First-principles data

When the (001) surface of ThRu2Ge2 (space group I4/mmm) (another cut) is calculated with r2SCAN meta-GGA, the surface energy is 1.4 J/m2.